[DFT-r2SCAN] trigonal TaTi₃C₂As₂ (space group #156): number of electrons in occupied 3d states per Ti atom = 2.8, occupied Ti 3d band centre relative to EF = -2.57 eV, number of electrons in occupied 5d states per Ta atom = 3.9, number of electrons in occupied 2p states per C atom = 3.4, occupied C 2p band centre relative to EF = -3.65 eV, number of electrons in occupied 4s states per As atom = 1.6
[r2SCAN+rVV10] triclinic CsHS₆ (space group #2): ΔE_hull = 0.0 meV per atom, E_coh = 3.08 eV per atom, theoretical density = 2.77 g cm⁻³
[DFT-r2SCAN] Mg3Pd12Te (space group P4/mmm): unscreened free-carrier plasma energy ħω_p = 3.55 eV, minimum principal-axis bare plasma energy ħω_p,min = 3.24 eV, Q_LSP (−ε′/ε″) at 633 nm = 0.23, percentage of solar radiation absorbed by an opaque slab = 35 %, visible light transmittance of a 10 nm film = 22 %, hyperbolic bandwidth = 0.00 eV
[DFT-r2SCAN] tetragonal Ni₁₅Ti₄Sb (space group #123): reflectance at 450 nm = 66 %, reflectance at 550 nm = 63 %, reflectance at 633 nm = 66 %, reflectance at 650 nm = 67 %
[DFT-HSE06] Sr3AgPtO6 (space group R-3c): theoretical minimum direct energy gap = 0.33 eV
[DFT-r2SCAN] tetragonal Al₄ZnAu₃Sr₂ (space group #115): ħω_p = 5.13 eV, root mean square (RMS) electron velocity on the Fermi surface = 6.99 ×10⁵ m/s, ρ0 × λ = 13.4 ×10⁻¹⁶ Ω m², minimum unscreened plasma frequency = 3.65 eV, max. plasma freq. = 5.73 eV, ρ0λ along the best axis = 10.7 ×10⁻¹⁶ Ω m²
[DFT-r2SCAN] LiYAuAl (space group F-43m): formation energy per atom = -0.7 eV per atom
[DFT-r2SCAN] Ba5Ga4 (space group C2/m): formation energy per atom = -0.4 eV per atom
[DFT-r2SCAN] Ba2AgIn3Sn4 (space group P-4m2): Ba 5d projected DOS at the Fermi level (states/eV per Ba atom) = 0.22, Ag 4d projected DOS at the Fermi level (states/eV per Ag atom) = 0.037, In 5s projected DOS at the Fermi level (states/eV per In atom) = 0.097, In 5p projected DOS at the Fermi level (states/eV per In atom) = 0.19, Sn 5s projected DOS at the Fermi level (states/eV per Sn atom) = 0.065, Sn 5p projected DOS at the Fermi level (states/eV per Sn atom) = 0.34
[DFT-r2SCAN] rhombohedral Al₃Co₈Fe₄Si (space group #166): magnetic moment at the Si site = -0.04 μ_B
[r2SCAN+rVV10] C9H14N4O (space group P-1): hole effective mass at 20 degrees from the direction perpendicular to the ab plane = 7.8 mₑ, effective hole mass 24° away from the [111̄] direction = 17 mₑ, effective hole mass 2° away from the [11̄0] direction = 33 mₑ
[r2SCAN+rVV10] monoclinic C₇H₁₄CuN₄S₂ (space group #4): elastic tensor component C44 = 6.4 GPa, elastic tensor component C55 = 7.9 GPa, elastic tensor component C66 = 7.2 GPa, elastic tensor component C15 = -2.5 GPa, elastic tensor component C25 = 0.1 GPa, elastic tensor component C35 = 4.7 GPa